Simulation summary

Calculations on In5As3Se3 in Pmm2 with Boltzmann equation in r2SCAN+rVV10 yield a proportion of κ_L due to wave-like phonon tunnelling at 300 K (Boltzmann equation, r2SCAN) of 2.92 %, an average phonon broadening relative to mode frequency at 300 K from the BTE with the r2SCAN functional of 1.40 %, a r2SCAN BTE lattice thermal conductivity at 300 K, averaged over x, y and z of 3.16 W/(m K) and a mean phonon thermal conductivity κ_ph at 300 K and 20 nm grain size calculated using r2SCAN with van der Waals corrections of 1.31 W/(m K).
With r2SCAN, we obtain for Sr2PtZn3 in Fmmm a ratio of the two largest principal plasma energies (smaller/larger) of 1, a solar-weighted absorptance of a planar surface of 32 %, a visible light transmittance of a film 10 nm thick of 48 %, a plasmonic quality factor −ε_1/ε_2 at 633 nm of 1.19, a R(633 nm) of 60 % and a polarization contrast in reflectance at 633 nm of 52 points.